According to ωB97M-V/SMD//B3LYP-D4, the aqueous reaction H3PO4 + SiF3(OAs(OH)2) → SiF3(OP(O)(OH)2) + As(OH)3 (undissociated molecules at 1 mol/L in pure water, no explicit solvent) (remark: checked against only a few measurements) has a ΔG_rxn at 25 °C of 22.0 kJ mol⁻¹ and an electronic reaction energy of 27.7 kJ mol⁻¹.

According to PBE0-D3(BJ)/SMD//B3LYP-D4, the forward reaction of the aqueous equilibrium Si(CH3)3(NHSi(OH)3) + H2O ⇌ Si(CH3)3(NH2) + Si(OH)4 (pure water as a continuum only, non-dissociated solutes at 1 mol/L) (remark: checked against only a few measurements) has a ΔG_rxn at 25 °C of -32.1 kJ mol⁻¹.

At the ωB97M-V/C-PCM//B3LYP-D4 level, the aqueous reaction HF + Sn(OH)2(CH3)(OSn(OH)3) → Sn(OH)3(CH3) + SnF(OH)3 (undissociated molecules at 1 mol/L in pure water, no explicit solvent) (remark: checked against only a few measurements) shows a ΔG_rxn at 25 °C of -22.8 kJ mol⁻¹.

At the DLPNO-CCSD(T)/CBS//B3LYP-D4 plus ωB97M-V/SMD solvation level, the reaction of HF with SiH3(NHSiH3) in water to give SiH3F and SiH3(NH2) (pure water as a continuum only, non-dissociated solutes at 1 mol/L) (remark: checked against only a few measurements; the continuum hydrates HF too weakly) shows a ΔG_rxn at 25 °C of -60.4 kJ mol⁻¹.

At the r2SCAN-D4/SMD//B3LYP-D4 level, the reaction of H2O2 with SiH(GeH3)2(SiH3) in water to give H2O and SiH(GeH3)(SiH3)(OGeH3) (pure water as a continuum only, non-dissociated solutes at 1 mol/L) (remark: checked against only a few measurements) shows a ΔG_rxn at 25 °C of -395.7 kJ mol⁻¹.

At the DLPNO-CCSD(T)/CBS//B3LYP-D4 plus ωB97M-V/SMD solvation level, the reaction between HCl and Y(OH)2(OYF(OH)(H2O))(H2O) in water yielding YFCl(OH)(H2O) and Y(OH)3(H2O) (pure water as a continuum only, non-dissociated solutes at 1 mol/L) (remark: checked against only a few measurements) shows a ΔG_rxn at 25 °C of -38.6 kJ mol⁻¹.

At the LC-ωPBE-D3(BJ)/SMD//B3LYP-D4 level, the reaction of Si(OH)3(OAl(OH)2(H2O)) with HF in water to yield SiF(OH)3 and Al(OH)3(H2O) (pure water as a continuum only, non-dissociated solutes at 1 mol/L) (remark: checked against only a few measurements; the continuum hydrates HF too weakly) shows a ΔG_rxn at 25 °C of -15.2 kJ mol⁻¹.

At the r2SCAN-D4/SMD//B3LYP-D4 level, the reaction of H3PO4 with GeH2(OH)(SiH3) in water to give H2O and P(O)(OH)2(OGeH2SiH3) (pure water as a continuum only, non-dissociated solutes at 1 mol/L) (remark: checked against only a few measurements) shows a ΔG_rxn at 25 °C of -10.4 kJ mol⁻¹.

According to LC-ωPBE-D3(BJ)/SMD//B3LYP-D4, the aqueous reaction H3PO4 + B(OH)2(NHSiH3) → SiH3(NH2) + P(O)(OH)2(OB(OH)2) (undissociated molecules at 1 mol/L in pure water, no explicit solvent) (remark: checked against only a few measurements) has a ΔG_rxn at 25 °C of -6.3 kJ mol⁻¹.

At the DLPNO-CCSD(T)/CBS//B3LYP-D4 plus ωB97M-V/SMD solvation level, the aqueous reaction HF + Si(OH)3(C(SiH3)3) → SiF(OH)3 + SiH3(CH(SiH3)2) (pure water as a continuum only, non-dissociated solutes at 1 mol/L) (remark: checked against only a few measurements; the continuum hydrates HF too weakly) shows a ΔG_rxn at 25 °C of -124.5 kJ mol⁻¹.

According to PBE0-D3(BJ)/SMD//B3LYP-D4, the aqueous reaction SiF2(SiH3)2 + H2O2 → SiF2(OOH)(SiH3) + SiH4 (undissociated molecules at 1 mol/L in pure water, no explicit solvent) (remark: checked against only a few measurements) has a ΔG_rxn at 25 °C of -78.4 kJ mol⁻¹.

According to LC-ωPBE-D3(BJ)/SMD//B3LYP-D4, the aqueous reaction HOOCCOOH + Sn(OH)3(OGa(OH)2(H2O)) → Ga(OH)2(OC(O)(C(O)(OH)))(H2O) + Sn(OH)4 (undissociated molecules at 1 mol/L in pure water, no explicit solvent) (remark: checked against only a few measurements) has a ΔG_rxn at 25 °C of -25.0 kJ mol⁻¹.

At the r2SCAN-D4/SMD//B3LYP-D4 level, the aqueous reaction H3PO4 + [Al(OH)3(NH2)]⁻ → NH3 + [P(O)(OH)2(OAl(OH)3)]⁻ (pure water as a continuum only, non-dissociated solutes at 1 mol/L) (remark: checked against only a few measurements) shows a ΔG_rxn at 25 °C of -135.8 kJ mol⁻¹.

According to ωB97M-V/C-PCM//B3LYP-D4, the aqueous reaction H11N7Si4 (SMILES N[Si]12N[SiH]3N[SiH](N[SiH](N3)N1)N2) + H3PO4 → H14N7O4PSi4 (SMILES N[SiH]1N[SiH]2N[SiH](N1)N[Si](N)(OP(=O)(O)O)N2) (pure water as a continuum only, non-dissociated solutes at 1 mol/L) (remark: checked against only a few measurements) has a ΔG_rxn at 25 °C of -119.0 kJ mol⁻¹.

At the DLPNO-CCSD(T)/CBS//B3LYP-D4 plus ωB97M-V/SMD solvation level, the reaction of HF with GeF3(GeH3) in water to give GeF4 and GeH4 (pure water as a continuum only, non-dissociated solutes at 1 mol/L) (remark: checked against only a few measurements; the continuum hydrates HF too weakly) shows a ΔG_rxn at 25 °C of 35.5 kJ mol⁻¹.

At the ωB97M-V/SMD//B3LYP-D4 level, the reaction of Zr(OH)3(OZr(OH)3) with H2O2 in water to yield Zr(OH)3(OOH) and Zr(OH)4 (pure water as a continuum only, non-dissociated solutes at 1 mol/L) (remark: checked against only a few measurements) shows a ΔG_rxn at 25 °C of 1.4 kJ mol⁻¹ and an electronic reaction energy of 17.3 kJ mol⁻¹.

According to ωB97M-V/C-PCM//B3LYP-D4, the aqueous reaction H2O + Hf(OH)3(OHf(OH)3) → Hf(OH)4 + Hf(OH)4 (undissociated molecules at 1 mol/L in pure water, no explicit solvent) (remark: checked against only a few measurements) has a ΔG_rxn at 25 °C of 1.8 kJ mol⁻¹.

According to ωB97M-V/C-PCM//B3LYP-D4, the reaction of Ge(OH)3(OGe(OH)3) with HBr in water to yield GeBr(OH)3 and Ge(OH)4 (pure water as a continuum only, non-dissociated solutes at 1 mol/L) (remark: checked against only a few measurements) has a ΔG_rxn at 25 °C of -29.7 kJ mol⁻¹.

According to LC-ωPBE-D3(BJ)/SMD//B3LYP-D4, the aqueous reaction HF + SiF3(SnH3) → SiF4 + SnH4 (undissociated molecules at 1 mol/L in pure water, no explicit solvent) (remark: checked against only a few measurements; the continuum hydrates HF too weakly) has a ΔG_rxn at 25 °C of -97.9 kJ mol⁻¹.

According to PBE0-D3(BJ)/SMD//B3LYP-D4, the reaction of Si(OH)3(N(SiH3)2) with HCl in water to yield SiCl(OH)3 and SiH3(NHSiH3) (pure water as a continuum only, non-dissociated solutes at 1 mol/L) (remark: checked against only a few measurements) has a ΔG_rxn at 25 °C of -32.6 kJ mol⁻¹.

According to ωB97M-V/C-PCM//B3LYP-D4, the reaction of Zr(OH)3(OHf(OH)3) with HCl in water to yield HfCl(OH)3 and Zr(OH)4 (pure water as a continuum only, non-dissociated solutes at 1 mol/L) (remark: checked against only a few measurements) has a ΔG_rxn at 25 °C of -41.7 kJ mol⁻¹.

At the LC-ωPBE-D3(BJ)/SMD//B3LYP-D4 level, the reaction of H2O with Si(OH)3(CH2SiH3) in water to give SiH3(CH3) and Si(OH)4 (pure water as a continuum only, non-dissociated solutes at 1 mol/L) (remark: checked against only a few measurements) shows a ΔG_rxn at 25 °C of -89.5 kJ mol⁻¹.

According to PBE0-D3(BJ)/SMD//B3LYP-D4, the aqueous reaction NH2OH + Si(OH)3(CH2SiH3) → SiH3(CH3) + Si(OH)3(ONH2) (undissociated molecules at 1 mol/L in pure water, no explicit solvent) (remark: checked against only a few measurements) has a ΔG_rxn at 25 °C of -74.6 kJ mol⁻¹.

At the ωB97M-V/SMD//B3LYP-D4 level, the reaction of HBr with S(GeH3)(GeH2OH) in water to give GeH2Br(OH) and SH(GeH3) (pure water as a continuum only, non-dissociated solutes at 1 mol/L) (remark: checked against only a few measurements) shows a ΔG_rxn at 25 °C of -38.9 kJ mol⁻¹ and an electronic reaction energy of -33.6 kJ mol⁻¹.